RPBE gives the tungsten molybdenum oxide W3MoO12 in P4 (remark: doubtful) a mean electron effective mass of 0.25 electron masses. DFT (PBEsol) gives Si5GeN8 in Cc (-0.8% uniaxial strain along [100]) a computed band gap of 4.19 eV. DFT (PBE) gives rutile ZnF2 in P42/mnm a mean electron effective mass of 0.43 electron masses. DFT (PBE) gives cubic perovskite BaRuO3 in Pm-3m (remark: doubtful) a density of states within about 0.2 eV of the Fermi level of 0.445 states/eV per atom and a largest spin moment on one atom of 1.159 μB.